DFT results

GaN(10-10) with one NH₂ on each top Ga and one H on each top N, after 4.1 NH₂ per nm² are replaced by Br, 0.99 nm² cell by r2SCAN+rVV10 => mean net atomic charge (Bader) of added Br with 1 Ga neighbours -0.59 e, average Br-Ga distance for added Br with 1 bonded Ga neighbors 2.372 Å